First-principles data

- net reaction Ir(CH2CHCH2)3(g) + 9O2(g) = Ir(s) + 9CO2(g) + (15/2)H2(g): r2SCAN+rVV10//rev-vdW-DF2 (remark: this method missed its lab check, putting depositions too far uphill) ΔE_elec of reaction -35.62 eV, Gibbs reaction energy at 200 °C, all gases at 1 bar each -40.14 eV, Gibbs reaction energy at 300 °C, all gases at 1 bar each -40.86 eV, Gibbs reaction energy at 400 °C, all gases at 1 bar each -41.60 eV
- reaction Rh(C2H4)2(acac)(g) + 23/2 O3(g) → Rh(s) + 2 C2H4(g) + 5 CO2(g) + 23/2 O2(g) + 7/2 H2O(g), acac: acetylacetonate: RPBE//rev-vdW-DF2 (remark: this method missed its lab check, putting depositions too far uphill) ΔE_elec of reaction -40.50 eV, Gibbs reaction energy at 200 °C, all gases at 1 bar each -47.06 eV, Gibbs reaction energy at 300 °C, all gases at 1 bar each -48.43 eV, Gibbs reaction energy at 400 °C, all gases at 1 bar each -49.78 eV
- reaction Mo(PhEt)2(g) + 16 HCOOH(g) → Mo(s) + 32 CO(g) + 26 H2(g), PhEt: ethylbenzene: rev-vdW-DF2 (remark: this method missed its lab check, putting depositions too far uphill) ΔE_elec of reaction 40.22 eV, Gibbs reaction energy at 200 °C, all gases at 1 bar each 6.08 eV, Gibbs reaction energy at 300 °C, all gases at 1 bar each 0.39 eV, Gibbs reaction energy at 400 °C, all gases at 1 bar each -5.34 eV
- reaction 1/2 [Cu(iPr-amd)]2(g) + 3 Al(CH3)3(g) + 7/2 H2(g) → CuAl2(s) + Al(iPr-amd)(CH3)2(g) + 7 CH4(g), iPr-amd: N,N'-diisopropylacetamidinate: RPBE//rev-vdW-DF2 (remark: this method missed its lab check, putting depositions too far uphill) ΔE_elec of reaction -7.27 eV, Gibbs reaction energy at 200 °C, all gases at 1 bar each -6.62 eV, Gibbs reaction energy at 300 °C, all gases at 1 bar each -6.62 eV, Gibbs reaction energy at 400 °C, all gases at 1 bar each -6.59 eV
- reaction Co(tmeda)Cl2(g) + 6 SiH3Cl(g) → CoSi2(s) + tmeda(g) + 4 SiCl2(g) + 9 H2(g), tmeda: tetramethylethylenediamine: r2SCAN+rVV10//rev-vdW-DF2 (remark: this method missed its lab check, putting depositions too far uphill) ΔE_elec of reaction 4.94 eV, Gibbs reaction energy at 200 °C, all gases at 1 bar each 0.36 eV, Gibbs reaction energy at 300 °C, all gases at 1 bar each -0.47 eV, Gibbs reaction energy at 400 °C, all gases at 1 bar each -1.31 eV
- reaction Ti(N(CH3)2)4(g) + 2 SiH2I2(g) → TiSi2(s) + 4 CH3NCH2(g) + 2 H2(g) + 4 HI(g): RPBE//rev-vdW-DF2 (remark: this method missed its lab check, putting depositions too far uphill) ΔE_elec of reaction 6.43 eV, Gibbs reaction energy at 200 °C, all gases at 1 bar each 1.15 eV, Gibbs reaction energy at 300 °C, all gases at 1 bar each 0.22 eV, Gibbs reaction energy at 400 °C, all gases at 1 bar each -0.71 eV
- reaction 3 RhF6(g) + 17/2 SiH3N(CH3)2(g) → Rh3Si4(s) + 9/2 SiF4(g) + 17/2 HN(CH3)2(g) + 17/2 H2(g): rev-vdW-DF2 (remark: this method missed its lab check, putting depositions too far uphill) ΔE_elec of reaction -48.40 eV, Gibbs reaction energy at 200 °C, all gases at 1 bar each -53.27 eV, Gibbs reaction energy at 300 °C, all gases at 1 bar each -54.34 eV, Gibbs reaction energy at 400 °C, all gases at 1 bar each -55.40 eV
- reaction MoH2Cp2(g) + 2 SiH3N(CH3)2(g) → MoSi2(s) + 2 CH3NCH2(g) + 5 C2H2(g) + 5 H2(g): RPBE//rev-vdW-DF2 (remark: this method missed its lab check, putting depositions too far uphill) ΔE_elec of reaction 10.54 eV, Gibbs reaction energy at 200 °C, all gases at 1 bar each 3.41 eV, Gibbs reaction energy at 300 °C, all gases at 1 bar each 2.13 eV, Gibbs reaction energy at 400 °C, all gases at 1 bar each 0.82 eV
- reaction Ru(CH2CHCH2)2(cod)(g) + 28 N2O(g) → Ru(s) + 14 CO2(g) + 11 H2(g) + 28 N2(g), cod: 1,5-cyclooctadiene: RPBE//rev-vdW-DF2 (remark: this method missed its lab check, putting depositions too far uphill) ΔE_elec of reaction -66.01 eV, Gibbs reaction energy at 200 °C, all gases at 1 bar each -85.49 eV, Gibbs reaction energy at 300 °C, all gases at 1 bar each -88.87 eV, Gibbs reaction energy at 400 °C, all gases at 1 bar each -92.33 eV
- reaction 3/2 RhSi(s) + SiH2Cl2(g) → 1/2 Rh3Si4(s) + 1/2 SiCl4(g) + H2(g): RPBE//rev-vdW-DF2 (remark: not checked against measurements) ΔE_elec of reaction 0.02 eV, Gibbs reaction energy at 200 °C, all gases at 1 bar each -0.16 eV, Gibbs reaction energy at 300 °C, all gases at 1 bar each -0.19 eV, Gibbs reaction energy at 400 °C, all gases at 1 bar each -0.23 eV
- reaction Pt(MeCp)(CH3)3(g) + H2(g) → Pt(s) + cyclo[C(CH2)CHCHCHCH](g) + 3 CH4(g): rev-vdW-DF2 (remark: this method missed its lab check, putting depositions too far uphill) ΔE_elec of reaction -1.94 eV, Gibbs reaction energy at 200 °C, all gases at 1 bar each -3.16 eV, Gibbs reaction energy at 300 °C, all gases at 1 bar each -3.41 eV, Gibbs reaction energy at 400 °C, all gases at 1 bar each -3.65 eV
- the reaction Ni(PF3)4(g) + 2 SiH2Cl2(g) → NiSi2(s) + 4 PF3(g) + 4 HCl(g): optB88-vdW//rev-vdW-DF2 (remark: this method missed its lab check, putting depositions too far uphill) ΔE_elec of reaction 4.07 eV, Gibbs reaction energy at 200 °C, all gases at 1 bar each 0.40 eV, Gibbs reaction energy at 300 °C, all gases at 1 bar each -0.30 eV, Gibbs reaction energy at 400 °C, all gases at 1 bar each -0.98 eV
- deposition of WSi2(s) from WCl6(g) and 5/2 Si2H6(g), releasing 3 SiCl2(g) and 15/2 H2(g): optB88-vdW//rev-vdW-DF2 (remark: this method missed its lab check, putting depositions too far uphill) ΔE_elec of reaction -0.33 eV, Gibbs reaction energy at 200 °C, all gases at 1 bar each -4.83 eV, Gibbs reaction energy at 300 °C, all gases at 1 bar each -5.67 eV, Gibbs reaction energy at 400 °C, all gases at 1 bar each -6.52 eV
- reaction 10 Al(CH3)2Cl(g) + TiF4(g) + 7/2 H2(g) → TiAl(s) + 4 Al(CH3)2F(g) + 5 Al(CH3)Cl2(g) + 7 CH4(g): RPBE//rev-vdW-DF2 (remark: this method missed its lab check, putting depositions too far uphill) ΔE_elec of reaction -4.57 eV, Gibbs reaction energy at 200 °C, all gases at 1 bar each -4.20 eV, Gibbs reaction energy at 300 °C, all gases at 1 bar each -4.23 eV, Gibbs reaction energy at 400 °C, all gases at 1 bar each -4.25 eV
- reaction 3 Ir(Me-amd)(CO)2(g) + 10 SiH2I2(g) → Ir3Si5(s) + 5 SiI4(g) + 3 CH3CHNCH3(g) + 3 CH2NH(g) + 6 CO(g) + 17/2 H2(g), Me-amd: N,N'-dimethylacetamidinate: rev-vdW-DF2 (remark: this method missed its lab check, putting depositions too far uphill) ΔE_elec of reaction 1.05 eV, Gibbs reaction energy at 200 °C, all gases at 1 bar each -6.39 eV, Gibbs reaction energy at 300 °C, all gases at 1 bar each -7.78 eV, Gibbs reaction energy at 400 °C, all gases at 1 bar each -9.18 eV
- reaction TiBr4(g) + 3/2 NH3(g) → TiN(s) + 1/4 NHNH(g) + 4 HBr(g): optB88-vdW//rev-vdW-DF2 (remark: this method missed its lab check, putting depositions too far uphill) ΔE_elec of reaction 2.86 eV, Gibbs reaction energy at 200 °C, all gases at 1 bar each 1.46 eV, Gibbs reaction energy at 300 °C, all gases at 1 bar each 1.26 eV, Gibbs reaction energy at 400 °C, all gases at 1 bar each 1.06 eV